Crystal & Case & Method & Remark & Result \\
\hline
baddeleyite-type HfO$_{2}$ & Cd at the Hf position, net spin 2 μB at charge +2 and 1 μB at charge +1 & HSE06 & the same atoms are lower as another defect; the host itself traps this carrier about as well & transition level above valence band (+2/+1) 0.23 eV; transition level below conduction band (+2/+1) 5.49 eV \\
vacancy of Hf beside a vacancy of S in free-standing monolayer 1T-HfS2 & - & HSE06 & not checked against measurements & formation energy when neutral (from hcp Hf and α-S) 8.42 eV; formation energy when neutral (Hf-rich) 5.76 eV; formation energy when neutral (S-rich) 3.10 eV \\
ligand-exchange equilibrium [Si(OH)$_{4}$] + C$_{6}$H$_{5}$NO$_{2}$ ⇌ [Si(C$_{6}$H$_{4}$NO$_{2}$)(OH)$_{3}$] + H$_{2}$O in water & ligand, in any protonation state: picolinate & PBE0-D3(BJ)/SMD//B3LYP-D4 with 12 explicit outer waters & not checked against measurements, and ωB97M-V/SMD's mean absolute error on binding constants is 1.8 log units & log10 of the equilibrium constant at 25 °C -6.6 \\
gaseous Mg(acac)2(C2H4) & acac: acetylacetonato & PBE0-D3(BJ) & - & dipole moment 0.16 D; HOMO energy -6.57 eV; calculated HOMO-LUMO gap 5.35 eV; zero-point energy 731.5 kJ/mol; standard entropy at 298 K 648 J/(mol K); harmonic wavenumber of the strongest infrared band 1653 cm-1 \\